Calculated properties

TcTl2Cl6 [Fm-3m], Tl_Tc^× defect, pure-element reservoirs, 36-atom supercell; DFT (r2SCAN); ΔEf: 0.4 eV
SnSSe [R3m], neutral Se interstitial, 24-atom cell, from the pure elements; DFT (r2SCAN); ΔEf: 1.9 eV
Hg2Zn3Se4Te [R3m], neutral Zn-on-Te antisite, 40-atom cell, from the pure elements; DFT (PBEsol); ΔEf: 3.1 eV
ordered PtSe1.8Te0.2 [P3m1], Va_Se^× defect (site 7 of 9), pure-element reservoirs, 45-atom supercell; rVV10; ΔEf: 1.7 eV
Co8Mn3Si5 [Pm-3m], Co_Si^× defect (site 1 of 3), pure-element reservoirs, 32-atom supercell; DFT (r2SCAN); ΔEf: 0.7 eV
InNaK2As2 [C2/c], K_In^× defect, pure-element reservoirs, 24-atom supercell; DFT (PBEsol); ΔEf: 2.2 eV
Zn8Ag4La [C2/m], Va_Ag^× defect (site 1 of 2), pure-element reservoirs, 26-atom supercell; BEEF-vdW (remark: doubtful: it includes the strain energy of another functional's geometry); ΔEf: 0.0 eV
AuPd3Ca2Si4 [P-4m2], Pd_Ca^× defect, pure-element reservoirs, 30-atom supercell; DFT (PBEsol); ΔEf: 2.4 eV
Nb2CSSe, Va_S^× defect in a sheet, pure-element reservoirs, 35-atom supercell; DFT (r2SCAN); ΔEf: 2.2 eV
GaSc2Y3N6 [Cm], Sc_Y^× defect (site 2 of 3), pure-element reservoirs, 36-atom supercell; r²SCAN+SOC; ΔEf: -0.2 eV
NiScMg [P4/mmm], Va_Sc^× defect, pure-element reservoirs, 24-atom supercell; DFT (r2SCAN) (remark: doubtful); ΔEf: 2.5 eV
Fe8Co [I4/mmm], neutral Fe vacancy (next to 8 Fe), 27-atom cell, Fe-rich; DFT (r2SCAN); ΔEf: 2.0 eV